Computed values

α-iron / DFT (PBEsol) / electronic density of states near the Fermi level (within about 0.4 eV) 0.942 states/eV per atom / near-E_F spin polarization 35.32 % / VRH shear modulus G 104.4 GPa / VRH-averaged elastic modulus E 271.1 GPa / stiffness matrix element C11 328.6 GPa / stiffness matrix element C12 173.1 GPa; vs measured: shear modulus = 82 GPa (polycrystal, electrolytic), Young's modulus = 211.4 GPa (293 K, soft), C11 = 237 GPa (α, bcc, single crystal, 298 K), C12 = 135 GPa (single crystal, 293 K)
nickel cobalt sulfide (NiCo₂S₄) (I4₁/amd) / RPBE / electronic density of states near the Fermi level (within about 0.4 eV) 0.575 states/eV per atom
SnSi5C3Ge3 (Cm), P substituting for Ge (site 2 of 3), 8.33% P / DFT (r2SCAN) / electronic density of states near the Fermi level (within about 0.4 eV) 0.113 states/eV per atom
Ga₂NAs (Pmn2₁) / PBE+D3(BJ) / electronic density of states near the Fermi level (within about 0.4 eV) 0.087 states/eV per atom
In₄B₂P₃As₃ (Cm) / DFT-LDA / electronic density of states near the Fermi level (within about 0.4 eV) 0.051 states/eV per atom
ordered Hf₀.₅Ti₀.₅Si₂ (P1̄) / DFT (PBE) / electronic density of states near the Fermi level (within about 0.4 eV) 0.281 states/eV per atom
ullmannite-type PdSbS (P213), Pb substituting for Sb, 1 in 8 / DFT (PBEsol) / electronic density of states near the Fermi level (within about 0.4 eV) 0.403 states/eV per atom
NbMo₂WS₃Se₅ (Pm) / DFT-LDA (remark: doubtful) / electronic density of states near the Fermi level (within about 0.4 eV) 0.263 states/eV per atom
Ir₂NiSi₆ (C2/m), neutral missing nickel atom (V_Ni), 36-atom supercell / RPBE / electronic density of states near the Fermi level (within about 0.4 eV) 0.286 states/eV per atom
MgPb2 (P-6m2), Au substituting for Mg, 25% Au / DFT (PBE) (remark: doubtful) / electronic density of states near the Fermi level (within about 0.4 eV) 0.452 states/eV per atom
NbMo (Cmmm), neutral niobium-on-molybdenum antisite (Nb_Mo), 32-atom supercell at -1.5% (100) epitaxial strain / DFT (PBE) / electronic density of states near the Fermi level (within about 0.4 eV) 0.673 states/eV per atom
NiAl₂ (I4/mmm) / DFT (PBEsol) / electronic density of states near the Fermi level (within about 0.4 eV) 0.284 states/eV per atom
dimolybdenum carbide (Mo₂C) (Pbcn), tungsten incorporated on the molybdenum sublattice (W_Mo), x_W = 6.25% / DFT-LDA / electronic density of states near the Fermi level (within about 0.4 eV) 0.543 states/eV per atom
SnSi₃C₂Ge₂ (P3m1), neutral germanium-on-tin antisite (Ge_Sn), 32-atom supercell / GFN1-xTB (tight binding) / electronic density of states near the Fermi level (within about 0.4 eV) 0.150 states/eV per atom
TiGeSi (F222), Sn substituting for Si, 1 in 12 / DFT (r2SCAN) / electronic density of states near the Fermi level (within about 0.4 eV) 0.358 states/eV per atom
ordered Hf₀.₅Zr₀.₅C (R3̄m), neutral missing zirconium atom (V_Zr), 28-atom supercell / DFT (PBE) / electronic density of states near the Fermi level (within about 0.4 eV) 0.291 states/eV per atom
NaLi₆Sc (R3̄m) / DFT (r2SCAN) / electronic density of states near the Fermi level (within about 0.4 eV) 0.753 states/eV per atom
HfZr₂Ti₂N₅ (I4/mmm), chlorine incorporated on the nitrogen sublattice (Cl_N) (next to 1 Ti and 5 Zr), x_Cl = 20% / AM05 (remark: doubtful: the average over energy may be far from the value at the Fermi level itself, and can even change the other way) / electronic density of states near the Fermi level (within about 0.4 eV) 0.389 states/eV per atom
Mo₃ReS₅Se₃ (Pm) / rev-vdW-DF2 / electronic density of states near the Fermi level (within about 0.4 eV) 0.262 states/eV per atom
Ge₃C (P4̄m2), gallium incorporated on the germanium sublattice (Ga_Ge) (site 2 of 4), x_Ga = 4.17% / DFT (PBE) / electronic density of states near the Fermi level (within about 0.4 eV) 0.107 states/eV per atom
Co₂Pd (P3̄m1), gallium incorporated on the cobalt sublattice (Ga_Co), biaxially strained by -1% in the (0001) plane ({111} in cubic notation), 5.56% replaced by gallium / DFT (PBEsol) (remark: doubtful: the average over energy may be far from the value at the Fermi level itself, and can even change the other way) / electronic density of states near the Fermi level (within about 0.4 eV) 0.997 states/eV per atom / near-E_F spin polarization -56.49 %
NbSiC₂ (P6₃mc), neutral carbon-on-silicon antisite (C_Si), 32-atom supercell / vdW-DF-C09 / electronic density of states near the Fermi level (within about 0.4 eV) 0.387 states/eV per atom
WNbO₄ (P6̄m2), neutral missing oxygen atom (V_O) (next to 3 W), 24-atom supercell / PBE+D3(BJ) (remark: doubtful) / electronic density of states near the Fermi level (within about 0.4 eV) 0.346 states/eV per atom
zirconium triselenide (ZrSe₃) (P2₁/m) / DFT-LDA / electronic density of states near the Fermi level (within about 0.4 eV) 0.149 states/eV per atom